Computed values

In2Sc2AlN5 [R3m] / GGA-PBEsol / theoretical minimum vertical band gap 1.530 eV
Si (silicon) [C2/m], +4.5% biaxial strain in the (001) plane, other dimensions held / r2SCAN meta-GGA / theoretical minimum vertical band gap 0.433 eV [experimental value: unstrained Si (Fd-3m): smallest direct gap 3.5 eV (approximate value)]
Rb2Zn2OSe2 [C2/m], +1% uniaxial strain along [100] / DFT-LDA / theoretical minimum vertical band gap 1.822 eV
Sr2Li2HfSe5 [C2/m], -1.5% biaxial strain in the (001) plane, other dimensions held / DFT-LDA / theoretical minimum vertical band gap 0.863 eV